{"formula": "Ga₃Al₅N₇P", "sg": "P3m1, trigonal", "xc": "r2SCAN", "cell volume per atom [Å³ per atom]": 12}
{"formula": "FeCoAl", "sg": "I4mm, tetragonal", "case": "using the FeCoGa cell parameters", "xc": "WC", "orbital magnetic moment of the most magnetic element [Bohr magnetons]": 0.066}
{"formula": "TiNbW₂Al₁₂", "sg": "Pmmm, orthorhombic", "case": "uniaxial strain ε = +0.5% along [100]", "xc": "HSE03", "average DOS within approximately ±0.4 eV of the Fermi level [states/eV per atom]": 0.272}
{"formula": "FeAl6Ge2", "sg": "P-62m", "xc": "r2SCAN", "elastic stiffness c33 [GPa]": 149.0, "elastic stiffness c44 [GPa]": 41.27, "Poisson's ratio (Hill)": 0.278, "vL (polycrystal) [km s⁻¹]": 6.021, "S-wave velocity of the polycrystalline material [km s⁻¹]": 3.339, "Debye temperature (elastic) [K]": 441.3}
{"formula": "C₈H₁₂", "sg": "C2/c, monoclinic", "case": "under an applied pressure of 4 GPa", "xc": "GLLB-SC", "me* [m₀]": 1.16}
{"formula": "Pb₃Hg₂Se₂Te₃", "sg": "Immm, orthorhombic", "xc": "PBEsol", "average DOS within approximately ±0.2 eV of the Fermi level [states/eV per atom]": 0.182}
{"formula": "BaPb₃O₄", "sg": "P6̄2c, hexagonal", "xc": "HSE06", "calculated minimum direct energy gap [eV]": 2.917}
{"formula": "LiBi₄Sb₃O₁₄", "sg": "C2/c, monoclinic", "xc": "r2SCAN", "me* [m₀]": 0.61}
{"formula": "CaLaGaPb", "sg": "Amm2", "xc": "r2SCAN", "average DOS within approximately ±0.2 eV of the Fermi level [states/eV per atom]": 0.493, "average vF [10⁵ m/s]": 3.376, "G_VRH [GPa]": 28.99, "modulus of elasticity (Hill average) [GPa]": 72.49, "Poisson's ratio (Hill)": 0.250, "vL (polycrystal) [km s⁻¹]": 3.724}
{"formula": "antiperovskite Ca₃SnO", "case": "uniaxial strain ε = +0.75% along [111]", "xc": "HSE12s", "remark": "doubtful", "calculated bandgap [eV]": 0.4}
{"formula": "CdZnS₂", "sg": "P4/mmm, tetragonal", "case": "using the CdZnSe₂ cell parameters", "xc": "PBEsol", "elastic stiffness c13 [GPa]": 37.59, "elastic stiffness c33 [GPa]": 61.38, "elastic stiffness c44 [GPa]": 36.35, "Poisson's ratio (Hill)": 0.283, "vL (polycrystal) [km s⁻¹]": 3.942, "S-wave velocity of the polycrystalline material [km s⁻¹]": 2.168}
{"formula": "C₄H₁₂F₄O₂Se₂Sn₂", "sg": "P1̄, triclinic", "case": "under an applied pressure of 1.5 GPa", "xc": "rVV10", "calculated bandgap [eV]": 3.4}